Calculations on InNaP2 (P-421m) with r2SCAN+rVV10 yield a cell volume per atom of 26.0 Å3/atom.
With r2SCAN meta-GGA, we obtain for LiNbO3-type TiNiO3 a minimum optical phonon frequency at q = 0 of 200 1/cm.
Calculations on NiCaC (104) (P42/mmc) with r2SCAN meta-GGA yield an E_vac − EF of 3.00 eV.
Calculations on Ti2TeO6 (Pbcn) with HSE06 hybrid DFT yield a low-frequency dielectric constant of 47.4.